First-principles data

interstitial Zr solute atom in hydrogen-containing amorphous silicon nitride (SiN:H, 20% H), charge state 0, averaged over the lowest-energy site in each cell by DFT-r2SCAN (remark: this method missed its lab check; the glass is a bond-switching model; the guest binds to a flaw of the glass in some cells) => separation of the zirconium atom from its closest neighbor 1.83 Å
Si (#227), Zr substituting for Si at the Lomer dislocation, Burgers vector 1/2⟨110⟩, line along ⟨110⟩, glide plane (001), core structure: 5/7 ring, one defect per 15.4 Å of line by DFT-r2SCAN (remark: the crystal between the cell's cores is strongly sheared) => shortest interatomic distance from Zr in the bulk crystal (charge state 0) 2.54 Å, Löwdin atomic charge on Zr in the bulk (q = 0) 0.62 e, relaxation volume Ω_rel in the bulk for charge state 0 6.6 Å^3